Simulation summary

- N interstitial at the coincidence-site-lattice interface between RuAl(110) and Ti-terminated TiN(111), minimum-energy interstitial site, 1 solute atom/1.64 nm², supercell matching 13:21 surface cells, rotation θ = 11.3°, ε(TiN) = 1.7%, -1.2%: DFT-r2SCAN (remark: not checked against measurements; an idealized interface, with no sites tried inside the TiN) E$_{seg}$ relative to a bulk RuAl interstitial site (negative = bound) -2.30 eV